Within G0W0@HSE06 with spin-orbit coupling, GeAs4Te7 (P-3m1) (start: HSE06) is found to have an energy margin of the class assignment at the G0W0 level of 0.09 eV and a signed inversion gap at the G0W0 level (negative when bands are inverted) of 0.09 eV.
CaPb$_{3}$Te$_{4}$ (#166) (start: HSE06) was studied in G0W0@HSE06 with spin-orbit coupling, where its energy margin of the class assignment at the G0W0 level equals 0.69 eV and its signed inversion gap at the G0W0 level (negative when bands are inverted) equals 0.69 eV.
rock-salt PbTe (start: r²SCAN) was studied in G0W0's levels and their symmetry (from r2SCAN, with HSE06's spin-orbit coupling), where its energy margin of the class assignment at the G0W0 level equals 0.31 eV and its signed inversion gap at the G0W0 level (negative when bands are inverted) equals 0.31 eV.
HfAsTe (#71) (start: HSE06) was studied in G0W0@HSE06 with spin-orbit coupling, where its energy margin of the class assignment at the G0W0 level equals 1.79 eV and its signed inversion gap at the G0W0 level (negative when bands are inverted) equals -1.79 eV.